Task: estimate the HISS result for an O-vacancy defect with H and F added, near the a-SiO2/a-InGaZnO4 heterointerface (5.6 angstroms inside the SiO2 (amorphous) from interface 1) (remark: one site in one model; shallow levels aren't counted).
Answer: lowest-formation-energy charge state across the whole amorphous InGaZnO4 band gap 2 e

Q: What does DFT-r2SCAN give for near-interface oxygen vacancy in a-Al2O3/a-InGaZnO4 (2.0 angstroms inside the Al2O3 (amorphous) from interface 1) (remark: one site in one model; shallow levels aren't counted; a lower structure may be missing)?
A: The lowest-formation-energy charge state across the whole amorphous InGaZnO4 band gap is 2 e.

Q: What does TASK give for interstitial H near the a-HfO2/a-InGaZnO4 interface (on the a-HfO2 side, 5.6 Å from interface 2, bonds: 1 O at charge +1, 2 Hf at charge -1) (remark: one site in one model; shallow levels aren't counted)?
A: The lowest-formation-energy charge state across the whole amorphous InGaZnO4 band gap is 1 e.